Computed values

copper palladium telluride CuPdTe3 (P21/m, no. 11) by r²SCAN+rVV10 => ΔE_f -0.2 eV per atom
BAsO3Se (R3, no. 146) by r²SCAN+rVV10 => ΔE_f -1.4 eV per atom
copper cobalt indium selenide CuCoIn2Se5 (P1, no. 1) by r²SCAN+rVV10 => ΔE_f -0.5 eV per atom
LiSc2O3 (Immm) by DFT (r2SCAN) => ΔE_f -3.2 eV per atom